[HSE06 hybrid DFT] Ag₆Al (R3̄), (112̄0) surface plane, slab thickness = 7.6 Å (remark: doubtful: it includes the strain energy of another functional's geometry): surface formation energy = 1.0 J m⁻²
[DFT (PBEsol)] Ga5Al2As5Sb2 (Cm), neutral Sb vacancy (next to 3 Al and 1 Ga), 42-atom cell (remark: doubtful: the moment doesn't fit the electron count, so bands are partly filled on this k-mesh): calculated energy gap between occupied and unoccupied states = 0.000 eV
[r2SCAN+D3(BJ)] CaP₂O₄H₄ (C2/c), Vac_H⁰ center (site 1 of 2), 66-atom simulation cell: average displacement of first-nearest-neighbor atoms away from the defect site = -0.023 angstrom, largest displacement magnitude among host-lattice atoms = 0.120 angstrom
[HSE06 hybrid DFT] HfVO₄ (C2/m), S_O center (site 1 of 4), 1/24 substitution: calculated largest spacing between adjacent energy levels near the Fermi level = 2.919 eV, calculated energy gap between occupied and unoccupied states = 2.919 eV, total magnetization of the cell = 6 μ_B, maximum local spin moment = 0.799 μ_B